When In3 cluster on Cu(100) (lowest-lying isomer found, unreacted with the support) is calculated with GGA-PBEsol (remark: the same calculation in r2SCAN+rVV10 missed its lab check), the energy gain per atom on clustering of isolated adatoms (positive if clustering is favorable) is 0.02 eV, the energy required to detach a single atom from the cluster onto the bare surface as an isolated adatom is 0.03 eV and the cluster binding energy per atom with respect to atoms in vacuum (> 0 if bound) is 3.15 eV.

When a nearest-neighbor O(N)–F(i) pair in gallium nitride (GaN) (charge 0, atom: F with 5 Ga at 1.89 to 2.42 Å, 1 O at 2.22 Å and 4 N at 2.38 to 2.45 Å, part of the defect) is calculated with PBEsol ΔSCF on r2SCAN geometries (remark: such values missed their lab check, which had only other elements), the F 1s core-level binding energy shift relative to substitutional F on the N site in charge state +2 is -2.68 eV.

When the reaction Ga(Me2amd)2* + F* → Ga vacancy + GaF(Me2amd)2(g) (Me2amd = N,N'-dimethylacetamidinate) at a top Ga atom (originally bonded to 3 F and 2 O) on fluorinated β-Ga2O3(010), with 11.6 F per nm² (1.37 nm² cell) is calculated with r2SCAN+rVV10 (remark: not checked against measurements; a state may be metastable; the surface is metastable, as it has a lower form), the energy to desorb the etch product is 5.58 eV.

When an In atom (with a share of the trapped electrons; neighbours O at 2.14, 2.22 and 2.39 Å; nearest metal Ga at 3.22 Å; 4.11 Å from the defect) at interstitial H (charge -1; as a hydroxyl; nearest metals Ga at 2.3 Å, Ga at 2.5 Å, In at 2.7 Å, In at 2.9 Å and Ga at 2.9 Å) in a-InGaZnO4 (cooling rate 3 K/ps) is calculated with r²SCAN (remark: a learned potential made the glass; it may ionize in a larger cell; metals trap two of the electrons, and in HSE06 such forms are almost never as stable as charge +1; includes a lasting rearrangement of the glass), the sphere-projected s population difference for the same atom (defective minus defect-free) is 0.32.

We ran r2SCAN+rVV10 on the etch step (*Si)2SiCl2 → the surface without it + SiCl2(g) (SiCl2 leaving; once the site has reacted with 1 HCl) on Si(111) with every top Si atom bearing a single H (1.15 nm^2 surface supercell) (remark: not checked against measurements) and found that its reaction energy with the products still adsorbed is 2.68 eV.

We ran optB88-vdW//rev-vdW-DF2 on CH3CHC(O)CHCHCCH* → CH2CHC(O)CHCHCCH* + H* on Mo(110) (remark: not checked against measurements) and found that its ΔEr (each adsorbed species calculated separately) is -0.54 eV.

We ran PBEsol ΔSCF on r2SCAN geometries on the point defect W(Hf) in monoclinic HfO2 (charge +2, atom: Hf with 7 O at 2.03 to 2.21 Å, 3.9 Å from the defect) (remark: such values missed their lab check, which had only other elements; the frozen core may make Hf's shifts 10 to 20% too large) and found that its ΔBE(Hf 4f) vs. defect-free bulk is 0.52 eV.

When dissociative ionization of gaseous RuClBr into RuBr + Cl⁺ + 2 e⁻ by electron impact is calculated with CCSD(T)//ωB97X-D3(BJ) (remark: not checked against measurements), the thermochemical onset at 0 K is 16.86 eV.

When oxygen vacancy near the a-Hf0.5Zr0.5O2/a-SiO2 interface (interface 1, depth 5.6 Å into a-Hf0.5Zr0.5O2, 3 zirconium neighbors) is calculated with HISS (remark: one site in one model; the same calculation in HSE06 missed its lab check), the thermodynamic transition level ε(+1/0) relative to the valence band maximum of amorphous Hf0.5Zr0.5O2 is 4.97 eV.

We ran r2SCAN+rVV10//rev-vdW-DF2 on cyclo[CH(O)CHCHCHCH]* → C5H5* + O* on the Ir(211) surface (remark: the same calculation in rev-vdW-DF2 missed its lab check) and found that its reaction barrier measured from the adsorbed reactant is 1.17 eV.

When gaseous ZrClBr⁺ (doublet, cation of: bromochlorozirconium) is calculated with ωB97X-D3(BJ), the Zr–Cl distance is 2.249 Å, the Zr–Br distance is 2.390 Å and the angle subtended at Zr by Br and Cl is 112 deg.

When the point defect Sb(Al) in α-Al2O3 (1×10²⁰ cm⁻³ defects in the -2 charge state, Sb displaced from the lattice site on relaxation, without phonon–carrier scattering) is calculated with HSE06 (partly with r2SCAN force constants) + T-matrix and Boltzmann transport (remark: the same calculation in r2SCAN missed its lab check on dopants that give free carriers; the change in the bonds probably reaches beyond the atoms calculated), the average defect scattering rate of 2 THz phonons from mass contrast alone is 1.3 ns⁻¹, the average defect scattering rate of 3 THz phonons from mass contrast alone is 12 ns⁻¹, the average defect scattering rate of 4 THz phonons from mass contrast alone is 110 ns⁻¹, the average defect scattering rate of 6 THz phonons from mass contrast alone is 140 ns⁻¹, the average defect scattering rate of 8 THz phonons from mass contrast alone is 75 ns⁻¹ and the average defect scattering rate of 12 THz phonons from mass contrast alone is 41 ns⁻¹.